First-principles data

Crystal  Symmetry  Theory  Result
CdHgS₂  No. 8  GGA-PBEsol  average bond length from Cd to its 4 closest atoms 2.529 Å; average bond length from Hg to its 4 closest atoms 2.547 Å
Mg3CdTe4  Cm  GGA-PBEsol  average bond length from Cd to its 4 closest atoms 2.815 Å; average bond length from Mg to its 4 closest atoms 2.789 Å